{"compound": "tetragonal GaInAg2Se4", "space_group": "I-4, tetragonal", "system": "at 300 K", "method": "r2SCAN+rVV10", "phonon thermal conductivity (κph) [W/(m K)]": 0.54, "phonon thermal conductivity of the isotopically pure crystal [W/(m K)]": 0.54, "lattice thermal conductivity including grain-boundary scattering (100 nm grains) [W/(m K)]": 0.48, "lattice thermal diffusivity αL [mm²/s]": 0.35, "CV [MJ/(m³ K)]": 1.53, "heat-capacity-weighted mean anharmonic linewidth relative to frequency (%)": 6.7}
{"compound": "monoclinic SnMn4O8", "space_group": "C2/m, monoclinic", "method": "r2SCAN+U and HSE06", "wavenumber of the most intense infrared band [cm-1]": 479, "intensity of the strongest infrared line [km/mol]": 3700, "summed IR intensity ΣI_IR [km/mol]": 9799, "frequency of the highest polar LO mode [cm-1]": 745}